Task: estimate the r2SCAN result for Zr5NbRu4 [P4/mmm].
Answer: volume-specific absorption cross-section σ$_{abs}$/V of a small sphere in H₂O (400–700 nm) 12 μm²/μm³ and volume-specific absorption cross-section σ$_{abs}$/V of a small sphere in H₂O (700–1350 nm) 4.6 μm²/μm³

Q: What does r2SCAN give for GaPd$_3$Sc$_2$ [P-3m1]?
A: The volume-specific absorption cross-section σ$_{abs}$/V of a small sphere in H₂O (400–700 nm) is 25 μm²/μm³ and the volume-specific absorption cross-section σ$_{abs}$/V of a small sphere in H₂O (700–1350 nm) is 5.8 μm²/μm³.

Q: What does r2SCAN give for HfTa4Nb [P-3m1]?
A: The volume-specific absorption cross-section σ$_{abs}$/V of a small sphere in H₂O (400–700 nm) is 21 μm²/μm³ and the volume-specific absorption cross-section σ$_{abs}$/V of a small sphere in H₂O (700–1350 nm) is 2.7 μm²/μm³.

Q: What does r2SCAN give for Zn$_8$Cu$_3$Sc$_3$ [Immm]?
A: The volume-specific absorption cross-section σ$_{abs}$/V of a small sphere in H₂O (400–700 nm) is 23 μm²/μm³ and the volume-specific absorption cross-section σ$_{abs}$/V of a small sphere in H₂O (700–1350 nm) is 3.9 μm²/μm³.